Calculated properties

| Compound | Space group | Case | Method | Remark | Result |
|---|---|---|---|---|---|
| quartz (SiO₂) | P3₂21 | complex of Ge at the Si position and C at the Si position (Ge_Si–C_Si), charge +1, spin 1/2, about C1 symmetry, nucleus: Si with 4 O at 1.61 to 1.62 Å, 3.49 Å from the atom with the most spin | DD-PBE0 on HSE06 geometries | the isotropic part lacks core polarization | A_iso(²⁹Si) 1.66 MHz; axial spin-dipolar term b of the ²⁹Si A-tensor (A∥ = a_iso + 2b) -0.42 MHz |
| Be and Si co-doped wurtzite GaN (25% and 25% of cation sites, respectively) | - | no applied stress, one SQS realization with cell contents Ga₂₄Be₁₂Si₁₂N₄₈, uniformly poled (one domain) | DFT-LDA | the same calculation in r2SCAN+rVV10 missed its lab check | piezoelectric charge constant d33 2.0 pm/V; piezoelectric charge constant d31 -1.0 pm/V; piezoelectric charge constant d15 -1.8 pm/V; clamped-film piezoelectric coefficient d33,f along c 1.56 pm/V |
| gas-phase reaction B(iBu)Cl2 → BCl2 + iBu | - | - | CCSD(T)//PBE0-D3(BJ) | not checked against measurements | BDE at 298 K 430.7 kJ/mol |
| gas-phase reaction Hf(N(CH3)2)3Cp + SiH(NH2)3 → HfH(N(CH3)2)2Cp + Si(NH2)3(N(CH3)2) | - | second reactant: a molecular model of a hydride on nitride; surface modeled: silicon nitride | r2SCAN-D4//ωB97X-D3(BJ) | not checked against measurements | enthalpy of the singlet transition state for step 2 of 2 relative to the separated reactants at 298 K 29.0 kJ/mol |
| bare (101̄0) face of AlN | - | O atom (in C2H5O; bonded to C, and to Al of the surface) of reacted EtOH (split into C2H5O (on Al) and H (on N)), adsorption density 1.08 nm⁻² | HSE06 ΔSCF on r2SCAN+rVV10 geometries | not checked against measurements; other products may be lower | core-level O 1s binding-energy shift (relative to O bonded to H and C in gaseous EtOH) -3.28 eV |
| breakdown of SiI₂CH₃ already adsorbed on molybdenum (110) into CH₃* and SiI₂* | - | - | RPBE//rev-vdW-DF2 | a reactant or product has no intact minimum; further bonds break past the saddle | activation energy from the adsorbed reactant 1.25 eV |
| amorphous In-Ga-Zn-O (In:Ga:Zn = 4:2:3) | - | O atom (bonded to 3 In and 1 Zn; 2.85 Å from the defect) at interstitial H (charge +1; as a hydroxyl; nearest metals Zn at 2.3 Å, Zn at 2.4 Å, In at 2.7 Å, In at 2.8 Å and Ga at 2.9 Å) | r2SCAN meta-GGA | not checked against measurements; a learned potential made the glass; the structure isn't a minimum in HSE06; includes a lasting rearrangement of the glass; without the cell's charged background, about 0.2 eV higher per unit of positive charge; with the core hole its sign may differ | O 1s BE shift (initial state only) vs. mean O BE of the defect-free film 0.04 eV; ΔEB(O 1s, initial state) with respect to the same site in the defect-free cell 0.38 eV |
| alpha-Al₂O₃ | - | P at the Al position (P_Al), overall spin moment 0 μB when the defect charge is -2, 1 μB when it is -3 | HISS | one charge is never the lowest (negative U) | mass-weighted displacement ΔQ between charge states -2 and -3 2.97 amu^½ Å; maximum atomic displacement between charge states -2 and -3 0.36 Å |
| Al-doped SiGe (F-43m, 2.2×10²⁰ cm⁻³, 0.926% of Si sites substituted) | - | ordered alloy, neutral dopants in a periodic supercell, undoped r2SCAN lattice parameters, without SOC | LAK on r2SCAN geometries | not checked against measurements | L-valley offset from the conduction band edge in the undoped material 0.450 eV; change from undoped to doped in the band-edge-referenced energy of the L conduction valley 0.004 eV |
| the reaction Ir(MeCp)* → Ir(cyclo[C(CH2)CHCHCHCH])* + H* on Ir(111) | - | - | rev-vdW-DF2 | the barrier may be too low, as DFT didn't follow the whole path | C-H bond length in the transition state (breaking bond) 1.94 Å; magnitude of the TS imaginary frequency with the slab atoms held fixed 133 cm^-1; transition-state net Bader charge of the adsorbate 0.26 e; ΔE_ZPE‡ for the forward reaction -0.16 eV |
| tetragonal (P42/nmc) HfO2 with V on 3.12% of the cation sites and N on 1.56% of the anion sites | - | stress-free, one quasi-random Hf31VO63N cell | DFT-LDA | the same calculation in r2SCAN+rVV10 missed its lab check; the tetragonal cell is distorted, and is tetragonal only on average | εr^S (static, mean) 28.9; lowest eigenvalue of the clamped static dielectric tensor 19.5; ε2^S (static, ε1^S ≤ ε2^S ≤ ε3^S, principal values) 31.7; largest principal static εr at constant strain 35.5 |
| NiSi | Pnma | B trapped at a vacancy of Si, B next to 6 Ni and 2 Si, including the vacancy's formation, B taken from B2H6 with release of H2, removed Si referred to the pure element | PBEsol on rescaled r2SCAN geometries | not checked against measurements | solution energy E_sol excluding zero-point energy 1.59 eV; solution energy including r2SCAN zero-point energy 1.22 eV |